Computed values

When rhombohedral Ta2GaSi (R3m) is calculated with r2SCAN, the density of states within about 0.2 eV of the Fermi energy is 0.621 states/eV per atom and the mean carrier speed at the Fermi energy is 3.800 10⁵ m/s.